With G₀W₀@r2SCAN, we obtain for Hf3GeN in No. 63 a hot-electron lifetime at 2 eV (G0W0) of 8.9 fs, an electron inelastic mean free path λ at 2 eV in the G0W0 approximation of 3.9 nm, an electron inelastic mean free path λ at 5 eV in the G0W0 approximation of 0.7 nm, a G0W0 hole lifetime at 2 eV of 5.0 fs and an inelastic mean free path (IMFP) of 2 eV holes from G₀W₀ of 1.3 nm. Calculations on C15 Laves phase BaPt2 (111) with DFT-r2SCAN yield an E_surf of 0.9 J/m2. Calculations on Y12Co6Al in Im-3 with DFT-r2SCAN yield a ΔH_f of -0.1 eV/atom. With DFT-r2SCAN, we obtain for CaYZn4 in No. 44 an average volume per atom of 20 Å^3/atom. Calculations on Sc5ZrN4 in No. 12 with DFT-r2SCAN yield a bulk modulus of 151 GPa. With r2SCAN+U with the gap of HSE06, with independent particles, we obtain for Mg3NiO4 in No. 221 an imaginary refractive index k of the film at 248 nm of 0.00 and a thin-film refractive index (n) at λ = 248 nm of 2.20. With HSE06+D3, we obtain for Ag2GeTe2Se in No. 36 a total magnetic moment per atom of 0.0 μB/atom. Calculations on Mg3SeS2 in Cc with an independent-particle absorption spectrum (r2SCAN+rVV10, shifted to G0W0's gap) yield a computed offset of the absorption edge above E_g of 0.06 eV.